r2SCAN gives Sm3Rh2 (R-3) a plasma frequency of 1.93 eV, a rms Fermi velocity of 2.45 ×10⁵ m/s, a resistivity times mean free path of 34.8 ×10⁻¹⁶ Ω m², a lowest plasma frequency of 1.91 eV, a highest plasma frequency of 1.98 eV and a resistivity times mean free path along best axis of 32.8 ×10⁻¹⁶ Ω m².
r2SCAN+SOC gives Hf6MnP2 (P-62m) an orbital moments (spins along c, Mn) of -0.046 μB and an orbital moments (spins along [120], Mn) of -0.051 μB.
r2SCAN predicts that tetragonal CoMoNb2 (P4/mmm) has an energy of formation of -0.10 eV per atom.
r2SCAN+rVV10 gives hexagonal AuBa2LiSb2 (P-6m2) an energy of formation of -1.10 eV per atom.
r2SCAN predicts that Mg3RhAg2In3 (P-62m) has a field gradient Vzz (Ag) of 5.66 ×10²¹ V/m², a field gradient's asymmetry (Ag) of 0.00, a field gradient Vzz (In) of -8.13 ×10²¹ V/m², a field gradient's asymmetry (In) of 0.23, a quadrupole coupling size (In) of 152 MHz and a highest NQR line (In) of 25.2 MHz.
r2SCAN gives Sc (Fm-3m) a colour CIELAB (L*) of 71, a colour CIELAB (a*) of 3, a colour CIELAB (b*) of 2 and a colour CIELAB (C*) of 3.
r2SCAN gives rhombohedral Ce3Na4S8Sn (R-3m) a field gradient Vzz (Sn) of 0.35 ×10²¹ V/m² and a field gradient's asymmetry (Sn) of 0.18.
r2SCAN predicts that orthorhombic LaS3Zr (Cmcm) has an elastic constant (C44) of 29.8 GPa, an elastic constant (C55) of 51.1 GPa and an elastic constant (C66) of 66.7 GPa.
r2SCAN predicts that orthorhombic Al2MnZr (Cmcm) has a mean interband ε2 from 800 to 2500 nm of 29.
r2SCAN+rVV10 gives BaAlCl5 (C2/c) a mean Bader basin volume (Ba) of 28.7 Å³, a mean Bader basin volume (Al) of 4.5 Å³ and a mean Bader basin volume (Cl) of 37.4 Å³.
r2SCAN predicts that cubic AlCuMnNi (F-43m) has a magnetisation of 0.96 T and a spin polarisation at Fermi level of -22 %.
r2SCAN shifted to the HSE06 gap gives monoclinic AuS3SrY (P21/m) a refractive index at 589 nm (nearly perpendicular to the ab plane) of 2.67, a refractive index at 589 nm (along b) of 2.75 and a refractive index at 589 nm (at 6° from a) of 2.95.
r2SCAN shifted to the HSE06 gap gives hexagonal Na3P (P63cm) a refractive index at 589 nm (across c) of 2.85 and a refractive index at 589 nm (along c) of 3.07.
HSE06 predicts that rhombohedral BiCo3MgO8 (R-3m) has a calculated band gap of 1.03 eV.
r2SCAN predicts that TaNb(PO4)3 (R3c) has a site moments (Nb) of 0.47 μB.
r2SCAN gives hexagonal Al3Ge2PtSr3 (P-62m) a wavelength (dip in reflectance) of 420 nm and a reflectance (dip in reflectance) of 43 %.
r2SCAN+rVV10 predicts that NaCd2ScCl8 (P2/m) has a mean electron mass of 1.40 electron masses.
r2SCAN predicts that FePtAl (Cmcm) has a mean Bader basin volume (Fe) of 12.3 Å³, a mean Bader basin volume (Pt) of 23.0 Å³ and a mean Bader basin volume (Al) of 5.7 Å³.
r2SCAN predicts that La2Mg3Cu2 (C2/m) has a resistivity times mean free path along worst axis of 26.6 ×10⁻¹⁶ Ω m².
r2SCAN predicts that Hf6PtBi2 (P-62m) has a states at Fermi level with spin-orbit coupling of 0.51 per eV per atom.
r2SCAN gives orthorhombic AsSY (Pnma) a states at the Fermi level per eV per atom of its element (Y 4d) of 0.002, a states at the Fermi level per eV per atom of its element (As 4s) of 0.002, a states at the Fermi level per eV per atom of its element (As 4p) of 0.010 and a states at the Fermi level per eV per atom of its element (S 3p) of 0.001.
r2SCAN+rVV10 gives monoclinic C12H17NS2 (P21) an electron mass (along b) of 1.6 m_e and an electron mass (at 8° from the normal to the ab plane) of 7.7 m_e.
r2SCAN gives tetragonal Sc2SeSi (P4/mmm) an elastic constant (C11) of 137 GPa, an elastic constant (C12) of 84.7 GPa, an elastic constant (C13) of 30.0 GPa, an elastic constant (C33) of 207 GPa, an elastic constant (C44) of 42.6 GPa and an elastic constant (C66) of 78.9 GPa.
r2SCAN+rVV10 gives Rb2U3Se8 (C2/m) a calculated least direct gap of 0.11 eV and a calculated band gap with spin-orbit coupling of 0.06 eV.
r2SCAN+rVV10 gives monoclinic Br2FTl (C2/m) an energy of formation of -1.03 eV per atom.
r2SCAN+rVV10 gives monoclinic C8H20Br2CoN4O4 (P21/c) a quadrupole coupling size (Br) of 82.3 MHz and a highest NQR line (Br) of 41.8 MHz.
r2SCAN+rVV10 gives monoclinic PuTe6Tl3U2 (C2/m) an electron density of states mass of 6.9 m_e, an effective density of conduction states at 300 K of 4.5e+20 per cm³, a distance to the next conduction band of its spin of 0.04 eV, a hole mass of 1.0 m_e, a hole density of states mass of 3.5 m_e and an effective density of valence states at 300 K of 1.6e+20 per cm³.
r2SCAN+rVV10 gives monoclinic S3SiTl2 (C2/m) a distance to the next valence band of 0.03 eV.
r2SCAN gives monoclinic Al3CaLuO7 (P21) an energy of formation of -3.40 eV per atom.
r2SCAN gives Gd3Ni19B10 (C2/m) a states at the Fermi level per eV per atom of its element (Gd 5d) of 0.34, a states at the Fermi level per eV per atom of its element (Gd 4f) of 0.023, a states at the Fermi level per eV per atom of its element (Ni 3d) of 0.60 and a states at the Fermi level per eV per atom of its element (B 2p) of 0.28.
r2SCAN predicts that tetragonal In3Pd12W (P4/mmm) has a bulk modulus of 173 GPa.
r2SCAN shifted to the HSE06 gap gives BiAuF6 (P41212) an onset of direct absorption at 1 per μm of 3.04 eV, a calculated onset above band gap of 0.07 eV, an onset of direct absorption at 10 per μm of 5.54 eV, a direct absorption at 589 nm of 0.00 per μm and an efficiency of an ideal solar cell 0.5 μm thick by direct absorption of 4.0 %.